Computed values

| Compound | Symmetry | Case | Functional | Remark | Result |
|---|---|---|---|---|---|
| tetragonal FrNa₂TaO₄ | I4̄2m | - | HISS | - | calculated minimum vertical band gap 5.642 eV; VRH shear modulus G 18.81 GPa; VRH Young's modulus 48.97 GPa; elastic stiffness coefficient c11 79.65 GPa; elastic stiffness coefficient c12 34.06 GPa; elastic stiffness coefficient c13 24.64 GPa |
| orthorhombic BaSr₃H₄P₄ | Imm2 | - | GGA-PBEsol | doubtful | average high-frequency dielectric constant 6.375; long-wavelength index of refraction (isotropic average) 2.525 |
| tetragonal ZrPbO₄ | I4₁md | - | GGA-PBEsol | - | Debye temperature (elastic) 419.7 K |
| rhombohedral tetraphosphorus triselenide | R3̄m | - | r²SCAN+rVV10 | - | density ρ 4.158 g/cc; mean NN distance 2.472 Å; unit-cell parameter a 3.533 Å; unit cell dimension c 39.99 Å; P-site bond distance averaged over the first neighbor shell 2.495 Å |
| monoclinic Na₂CaHfTe₄ | P2/m | - | PET-OMAD-S (machine-learned potential) | - | K_0 29 GPa |
| La2PdZnAs2O2 | P-4m2 | +0.8% biaxial strain in the (110) plane | r2SCAN meta-GGA | - | strain perpendicular to the (110) plane -0.642 % |
| B2NP | P-4m2 | +1% uniaxial strain along [001] | GFN1-xTB (tight binding) | - | energy difference ΔE with respect to the unstrained lattice 1.084 meV per atom; σ_uniaxial (tensile > 0) 3.925 GPa |
| tetragonal Ca₃BiBrCl₂ | P4/mmm | - | r²SCAN+D4 | - | electron effective mass m* 0.41 m_0 |